Simulation summary

compound	symmetry	method	remark	formation enthalpy [eV per atom]
InScN2	P3m1	MS2	doubtful: it includes the strain energy of another functional's geometry	-0.84
intermetallic RuCuTi2	P4/mmm, tetragonal	WC	doubtful: it includes the strain energy of another functional's geometry	-0.40
VNbCN	P3m1	GGA-PBEsol	-	-0.84
BeSnS2	P3m1	DFT-LDA	-	-0.66
intermetallic WCu2Pt	P4/mmm, tetragonal	GGA-PBEsol	-	0.31
TaGaN2 (tantalum gallium nitride)	P3m1, trigonal	GGA-PBEsol	-	-0.53
C1 N2 Ta2 W1	P-6m2, hexagonal	r²SCAN	-	-0.75
intermetallic NbRuRhAl	P4mm, tetragonal	PET-OMat-S (machine-learned potential)	-	-0.61
NbWSi4 (niobium tungsten silicide)	Cmmm, orthorhombic	GGA-PBEsol	-	-0.51
C15 LaPt2	-	LDA+SOC	doubtful: it includes the strain energy of another functional's geometry	-1.06
intermetallic RuIr	P-3m1, trigonal	r²SCAN	doubtful: it includes the strain energy of another functional's geometry	-0.02
Hf2CP	R-3m	optB88-vdW	-	-1.17